Calculated properties

## O diffusion along the Σ5 (310)[001] symmetric tilt grain boundary in fcc Cu
RPBE results
remark: the same calculation in r2SCAN missed its lab check
ΔE$_{seg}$ (reference: most stable solute site in bulk Cu, negative = segregation favored): -0.88 eV